DFT results

r2SCAN gives monoclinic Mg<sub>8</sub>Pt<sub>4</sub>Pd<sub>2</sub>ZnAu (P2/m) a ⟨d⟩ from the Au site to its 14 NNs of 2.939 Å.